{"compound": "LaZr2Ir2", "space_group": "I4/mmm", "system": "at 2 GPa", "method": "DFT-HSE06", "density of states within about 0.2 eV of the Fermi energy [states/eV per atom]": 0.614}
{"compound": "ω-tantalum metal", "method": "revTPSS", "density of states within about 0.2 eV of the Fermi energy [states/eV per atom]": 1.028, "Fermi-surface average of vF [10⁵ m/s]": 4.663}
{"compound": "intermetallic ReRh2", "space_group": "Cmcm, No. 63", "method": "WC", "density of states within about 0.2 eV of the Fermi energy [states/eV per atom]": 0.640}
{"compound": "cubic perovskite SrFeO3", "space_group": "Pm-3m", "system": "-3% biaxial strain in the (110) plane", "method": "rVV10", "density of states within about 0.2 eV of the Fermi energy [states/eV per atom]": 0.243, "near-EF spin polarization [%]": -33.65, "largest local magnetic moment (spin contribution) [Bohr magnetons]": 2.768, "energy difference ΔE with respect to the unstrained lattice [meV per atom]": 23.72, "direction-averaged in-plane stress σip (positive for tension) [GPa]": -11.04, "measured": "unstrained SrFeO3 (cubic perovskite, Pm-3m): ordered moment 2.7 μB (for Fe, 77 K, stoichiometric, helical order)"}
{"compound": "tantalum niobium silicide Ta2NbSi", "space_group": "Ama2, No. 40", "method": "DFT-PBEsol", "density of states within about 0.2 eV of the Fermi energy [states/eV per atom]": 1.103}
{"compound": "UCdNAs", "space_group": "R-3m", "method": "DFT-PBEsol", "density of states within about 0.2 eV of the Fermi energy [states/eV per atom]": 1.097, "near-EF spin polarization [%]": 70.17}
{"compound": "intermetallic MgCd2Sn", "space_group": "P4/mmm, No. 123", "method": "MS1", "density of states within about 0.2 eV of the Fermi energy [states/eV per atom]": 0.387}
{"compound": "Nb4N5", "space_group": "I4/m", "system": "+0.75% uniaxial strain along [100]", "method": "v2-sregTM", "density of states within about 0.2 eV of the Fermi energy [states/eV per atom]": 0.222}
{"compound": "C1 N2 V1 W2", "space_group": "C2, No. 5", "system": "15 GPa", "method": "rMGGAC", "remark": "doubtful: the run may have ended in a false, metastable or unconverged electronic or spin state", "density of states within about 0.2 eV of the Fermi energy [states/eV per atom]": 0.348}
{"compound": "intermetallic HfTiRuZn", "space_group": "I4/mmm, No. 139", "method": "HISS", "density of states within about 0.2 eV of the Fermi energy [states/eV per atom]": 0.208, "shear modulus (VRH average) [GPa]": 95.52, "Hill Young's modulus EH [GPa]": 241.5, "C11 [GPa]": 325.8, "C12 [GPa]": 98.46, "C13 [GPa]": 119.9}
{"compound": "intermetallic MgScRu", "space_group": "P-62m, No. 189", "method": "DFT-r2SCAN", "remark": "doubtful", "density of states within about 0.2 eV of the Fermi energy [states/eV per atom]": 0.486}
{"compound": "intermetallic BaAgIn2", "space_group": "R3m, No. 160", "method": "WC", "density of states within about 0.2 eV of the Fermi energy [states/eV per atom]": 0.503, "Fermi-surface average of vF [10⁵ m/s]": 5.667}